Calculated properties

damiaoite (PtIn2) / DFT (r2SCAN) / Hill-averaged Poisson ratio 0.366 / polycrystalline longitudinal elastic wave velocity vl 3.726 km s⁻¹ / vt (polycrystal) 1.712 km s⁻¹ / Debye temperature from elastic wave velocities 205.2 K